B3LYP-D4/C-PCM run on first intermediate of aqueous Br₂-driven oxidation of the Cd-Te bond of Cd(OH)(H₂O)₂-TeH, a CdTe cluster model, 3 further explicit waters, etchant at 1 mol/L, multistep oxidation; at this point: with the bond whole and no new group other than water on the metal finished: Cd–Te(leaving group) distance = 2.820 Å